| Formula | Case | Functional | Offset ΔQ of the potential energy curve minima for charge states +1 and 0 [amu^½ Å] | Largest atom displacement on changing charge state, +1/0 [Å] |
|---|---|---|---|---|
| baddeleyite-type hafnium dioxide | Hf interstitial (Hf$_{\mathrm{i}}$), spin magnetic moments of 1 and 0 μB in charge states +1 and 0, respectively, metastable in charge state 0 | r2SCAN | 11.23 | 0.70 |